Calculated properties

We ran CHGNet 0.3.0 (machine-learned potential) on TiNb3O8 (Immm) ((001) biaxial strain, ε∥ = -3%, ε⊥ = 0) and found that its total energy per atom referenced to zero strain is 35.17 meV per atom and its average in-plane stress (σxx + σyy)/2 (tensile > 0) is -18.61 GPa.
When cubic Laves phase Au2Pb ((110) biaxial strain, ε∥ = +3.6%, ε⊥ = 0) is calculated with WC, the total energy per atom referenced to zero strain is 34.50 meV per atom and the average in-plane stress (σxx + σyy)/2 (tensile > 0) is 6.573 GPa.
When Ge3Si2 (R-3m) (biaxially strained by -2.4% in the (0001) plane) is calculated with GGA-PBEsol, the total energy per atom referenced to zero strain is 15.76 meV per atom and the average in-plane stress (σxx + σyy)/2 (tensile > 0) is -4.975 GPa.
When YAgGe (P-62m) (under uniaxial strain of -1% in the [11-20] direction) is calculated with PET-OMat-S (machine-learned potential), the total energy per atom referenced to zero strain is 0.676 meV per atom and the uniaxial tensile stress (negative in compression) is -1.024 GPa.
When ScInAlN3 (P3m1) (under uniaxial strain of +1.5% in the [11-20] direction) is calculated with MACE-MPA-0 (machine-learned potential), the total energy per atom referenced to zero strain is 2.124 meV per atom and the uniaxial tensile stress (negative in compression) is 4.101 GPa.
We ran EAM (force field) on Ni3Fe (Pmmn) (strained +4.5% in shear between [100] and [001]) and found that its total energy per atom referenced to zero strain is 5.141 meV per atom and its shear stress component is 3.486 GPa.
When Na2TaNbO6 (P4/mmm) (biaxially strained by -2% in the (001) plane) is calculated with GGA-PBE, the total energy per atom referenced to zero strain is 16.05 meV per atom and the average in-plane stress (σxx + σyy)/2 (tensile > 0) is -10.52 GPa.
We ran r²SCAN on W2MoO9 (P-3m1) (under uniaxial strain of +1.5% in the [0001] direction) and found that its total energy per atom referenced to zero strain is 1.810 meV per atom and its uniaxial tensile stress (negative in compression) is 2.985 GPa.